Calculated properties

VRhGe [No. 62]; r2SCAN; volume 14.6 Å^3/atom
CaMn2O4 [No. 2]; r2SCAN; mean combined spin moment of each Mn atom and the polarization it induces 3.93 μ_B
MgTi6S12 [No. 12]; r2SCAN; elastic stiffness C11 56.7 GPa; elastic stiffness C12 18.9 GPa; elastic stiffness C13 31.8 GPa; elastic stiffness C22 151 GPa; elastic stiffness C23 33.4 GPa; elastic stiffness C33 110 GPa
GaSn4 [C2/m]; r2SCAN; Bader volume averaged over Ga sites 20.6 Å^3; Bader volume averaged over Sn sites 27.3 Å^3
Co2Ni13 [No. 2]; r2SCAN (remark: metallic, and in good metals electrons carry most of the heat); Pugh's ratio B/G 2.03; longitudinal wave velocity 6.27 km/s; transverse sound velocity 3.42 km/s; mean sound velocity vm 3.81 km/s; TD 518 K; minimum phonon thermal conductivity 1.5 W/(m·K)
NbNi5Pt6 [No. 65]; r2SCAN; plasma frequency 4.22 eV; √⟨v_F²⟩ 3.41 ×10⁵ m/s; bulk resistivity × electron mean free path 11.2 ×10⁻¹⁶ Ω m²; ωp,min 3.94 eV; largest principal plasma frequency 4.37 eV; ρλ product along the best axis 10.3 ×10⁻¹⁶ Ω m²
Ca2NbN3 [No. 36]; r2SCAN+SOC; VB spin splitting 6 meV; SOC-induced conduction-band spin splitting 76 meV
PtSnS [No. 198]; r2SCAN+SOC; VB spin splitting 180 meV; SOC-induced conduction-band spin splitting 38 meV
BaSrCu4Si2 [No. 187]; r2SCAN; interband part of Im ε(ω) at a photon energy of 3 eV 6.4; interband part of Im ε(ω) at a photon energy of 5 eV 5.2
Ni12SiB5 [Immm]; r2SCAN; CIE 1976 lightness 81; CIELAB a* (+ red, − green) -1; CIE 1976 b* coordinate 4; metric chroma C*ab 4
CaLa4P5 [Immm]; r2SCAN+rVV10; D(EF) 0.67 per eV per atom
C15H13BrN2O [No. 4]; r2SCAN+rVV10; volume 10.2 Å^3/atom
Hf2Pt9In [No. 123]; r2SCAN; real dielectric function ε1(633 nm) 19; absorptive part ε2 of the complex permittivity for 633 nm light 40
Zr2CoSi [No. 38]; r2SCAN; resistivity–mean free path product along the worst axis 31.9 ×10⁻¹⁶ Ω m²
MgZr5In6 [C2/m]; r2SCAN; elastic stiffness C46 -15.0 GPa
Bi2Si3O9 [P63/m]; r2SCAN; in-plane (ab) hole effective mass 2.5 m_e; hole eff. mass (c direction) 1.5 m_e